- TaPt2 (space group Cmcm): SOGGA formation energy -0.75 eV per atom
- Ba2SrCaSe4 (space group P2/m): PBEsol formation energy -2.04 eV per atom
- W3N (space group P6322): LDA formation energy -0.26 eV per atom
- RuAl2 (space group I4/mmm): LDA (remark: doubtful: it includes the strain energy of another functional's geometry) formation energy -0.68 eV per atom
- Ba6BiSb2Br3 (space group C2/m): rev-vdW-DF2 (remark: doubtful: it includes the strain energy of another functional's geometry) formation energy -1.61 eV per atom
- La2PdNiSb2 (space group P-6m2): r2SCAN formation energy -1.10 eV per atom
- KAuSeS (space group Pmc21): r2SCAN+D3(BJ) (remark: doubtful: it includes the strain energy of another functional's geometry) formation energy -0.71 eV per atom
- ZnAu2F8 (space group C2/m): BEEF-vdW formation energy -1.46 eV per atom
- tin disulfide (space group R-3m): r2SCAN+D3(BJ) formation energy -0.60 eV per atom [experiment: SnS2 (trigonal, P-3m1): formation enthalpy = -168 kJ/mol]
- ScGe2SbSe5 (space group P3m1): LDA (remark: doubtful: it includes the strain energy of another functional's geometry) formation energy -0.59 eV per atom
- MgAgIn (space group F-43m): PBEsol formation energy -0.11 eV per atom
- GaAl3Sb3As (space group R3m): MACE-MPA-0 (machine-learned potential) formation energy -0.22 eV per atom